At the r2SCAN+rVV10 level, a C atom (bonded to 3 H and C; C-C 1.53 Å) of intact adsorbed GaEt3 on bare β-Si3N4 (0001) surface (coverage 0.67 per nm²) (remark: the surface is metastable, as it has a lower form; partly dissociated, with a bond stretched by over 18%; at best metastable, as a reacted form is lower) shows a d(C–H) of 1.09 Å and a z coordinate relative to the highest non-hydrogen atom of the slab without adsorbate of 2.7 Å.

At the PBEsol level, silver grain-boundary diffusion along the CSL Σ5 (210)[001] symmetric tilt boundary in face-centred cubic iridium (remark: the same calculation in r2SCAN missed its lab check) shows a segregation energy from the energetically most favorable site in bulk iridium (negative if exothermic) of -0.98 eV.

According to r²SCAN, the gallium vacancy paired with indium on the gallium site in beta-gallium(III) oxide (No. 12) (charge -3, on the Ga site with 4 O at 1.84 to 1.87 Å, the Ga site with 4 O at 1.84 to 1.87 Å, the Ga site with 4 O at 1.84 to 1.87 Å and the Ga site with 6 O at 1.94 to 2.08 Å, atom: Ga with 6 O at 1.89 to 2.17 Å, part of the defect) has a net Bader charge on Ga in the ground state of 1.96 e.

At the r2SCAN+rVV10 level, a wurtzite-type Al0.86B0.14N(0001) capacitor with N-terminated VN(111) electrodes at zero bias (8 cation planes thick, ordered alloy with zigzag chains of the rarer cation, rock-salt VN strained to fit the film, single domain, at the interface that the polarization points toward) (remark: not checked against measurements; an electrode reconstructed; an interface reacted) shows an interlayer spacing between the last cation layer of the film and the first electrode layer of 1.87 Å, an intralayer buckling of the electrode's 1st layer of 0.12 Å, a Bader charge per unit area of the electrode half nearer the interface of -6.70 e/nm², an avg. Bader charge, outermost film N of -2.34 e and a largest outward offset of the film's N from its terminal cation layer of -0.49 Å.

According to r²SCAN, BaF2 (Fm-3m) (fluorite-type structure, in tension along [100], other stresses relaxed) (remark: past the first instability in r2SCAN) has a true stress at 47.5% tensile strain of 29.5 GPa, a true stress at 50% tensile strain of 29.7 GPa, a true stress at 52.5% tensile strain of 29.7 GPa, a true stress at 55% tensile strain of 29.4 GPa and a true stress at 57.5% tensile strain of 29.0 GPa.

At the r2SCAN ΔSCF on r2SCAN+rVV10 geometries level, a surface Mo atom (bonded to 10 Mo, and to W and 2 Cl of the adsorbate; 0.1 Å above the adsorbate-free surface's top heavy atom) beside intact adsorbed WOCl4 on Mo(110) (clean surface) (coverage 0.89 per nm²) (remark: its lab check passed, but had no case like this; partly dissociated, with a bond stretched by over 18%; at best metastable, as a reacted form is lower) shows a Mo 3d5/2 binding energy (referenced to the Fermi level, calibrated to one measured line) of 227.94 eV, a binding energy offset of the molybdenum 3d5/2 photoemission peak from the substrate's own peak of 0.04 eV, a ΔBE_initial(Mo 3d5/2) vs. substrate peak of 0.11 eV and a final-state component of the Mo 3d5/2 CLS (referenced to the substrate line) of -0.07 eV.

According to r2SCAN+rVV10, the etch step (*O)SiF3 + Cl2(g) → *OCl + SiClF3(g) (Cl2 breaking the last Si-O back bond; once the site has reacted with 3 HF) on bare α-quartz SiO2(0001), closed by siloxane bridges (1.44 nm² cell) has a Si-Cl distance at the transition state (a bond that the reaction forms) of 3.07 Å, a O-Cl distance at the transition state (a bond that the reaction forms) of 1.96 Å, a scissile Cl–Cl bond length in the transition-state geometry of 2.22 Å and a silicon–oxygen separation in the transition state for the bond that breaks of 2.76 Å.

According to HSE06 on r2SCAN geometries, an O atom (bonded to 1 In and 2 Zn; 2.90 Å from the defect) at interstitial H (charge -1; as a hydroxyl; nearest metals In at 2.7 Å, Zn at 2.7 Å, Zn at 2.7 Å, Ga at 2.9 Å and Zn at 3.0 Å) in In-Ga-Zn oxide (amorphous, 2:1:2 metal atomic ratio) (remark: such values missed their lab check; a learned potential made the glass; metals trap two of the electrons, and in HSE06 such forms are almost never as stable as charge +1; includes a lasting rearrangement of the glass) has a NQCC C_Q for ¹⁷O of 5.92 MHz.